| Formula | Symmetry | Case | Method | Remark | Result |
|---|---|---|---|---|---|
| Al2PAs | No. 160 | at 2 GPa | HSE06 | - | calculated smallest valence-to-conduction band gap at the same k-point 3.014 eV |
| GaAlNAs | No. 25 | -1% uniaxial strain along [001] | PBEsol | - | lattice constant a 3.516 Å; b-axis lattice constant 3.635 Å; lattice constant c 4.999 Å; density ρ 4.825 g/cm³; mean distance to the closest neighbouring atom 2.091 Å; minimum first-shell distance around As 2.361 Å |
| CuAl4 | No. 12 | at 10 GPa | LDA | - | lattice constant a 8.896 Å; b-axis lattice constant 2.693 Å; lattice constant c 6.607 Å; density ρ 4.204 g/cm³; mean distance to the closest neighbouring atom 2.574 Å; mean bond length between the Cu site and its 12 nearest neighbours 2.636 Å |
| RuSi2 | Fm-3m | - | PET-OMAD-S (machine-learned potential) | doubtful: the cell is unstable against strain in DFT | Voigt–Reuss–Hill shear modulus 22.85 GPa; aggregate Young's modulus Y (VRH) 65.62 GPa; elastic stiffness c11 190.2 GPa; elastic stiffness c12 161.1 GPa; elastic stiffness c44 30.92 GPa |